DFT results

Eu2Re2O7 (space group Ima2) was studied in r²SCAN, where its electrons per atom (filled shells, Eu 5d) equals 0.9, its band centre from the Fermi level (filled shells, Eu 5d) equals -5.22 eV, its electrons per atom (filled shells, Eu 4f) equals 6.6, its band centre from the Fermi level (filled shells, Eu 4f) equals -0.65 eV, its electrons per atom (filled shells, Re 5d) equals 4.4 and its band centre from the Fermi level (filled shells, Re 5d) equals -4.48 eV.

Within r²SCAN, BaPb(SO4)2 (space group Pmc21) is found to have a hole mass (along c) of 4.3 m_e, a hole mass (along b) of 11 m_e and a hole mass (along a) of 13 m_e.

C18H16IS8 (space group P-1) was studied in r²SCAN+rVV10, where its reflectance (450 nm) equals 18 %, its reflectance (550 nm) equals 17 %, its reflectance (633 nm) equals 15 % and its reflectance (650 nm) equals 15 %.

Within r²SCAN, Mg2Sn9O13 (space group C2/m) is found to have a field gradient Vzz (Mg) of 0.94 ×10²¹ V/m², a field gradient's asymmetry (Mg) of 0.77, a quadrupole coupling size (Mg) of 4.52 MHz and a highest NQR line (Mg) of 1.24 MHz.

Na2Ru3O8 (space group C2/m) was studied in HSE06, where its computed band gap equals 1.53 eV.

C10H9ClO3 (space group P-1) was studied in r²SCAN+rVV10, where its distance to the next valence band equals 0.00 eV.

Within r²SCAN, Sc3Hf2N4 (space group C2/m) is found to have a permittivity at 633 nm (ε1) of 1.8 and a permittivity at 633 nm (ε2) of 15.

Within r²SCAN, Pb2CdUO6 (space group P21/c) is found to have an elastic constant (C11) of 120 GPa, an elastic constant (C12) of 47.4 GPa, an elastic constant (C13) of 40.6 GPa, an elastic constant (C22) of 106 GPa, an elastic constant (C23) of 47.8 GPa and an elastic constant (C33) of 88.9 GPa.